DFT results

formula & case & theory & remark & hydrogen binding energy (positive when bound, relative to the free atom) for a charge-conserving reaction at q = +2 [eV] \\
\hline
defect complex of C_O and H near the interface of amorphous HfO$_{2}$ on amorphous InGaZnO$_{4}$ & 6.7 angstroms inside the InGaZnO$_{4}$ (amorphous) from interface 1 & HSE06 hybrid DFT & one site in one model; includes a wider rearrangement of the stack; the passivant doesn't stay bonded at the defect; not checked against measurements & 2.52 \\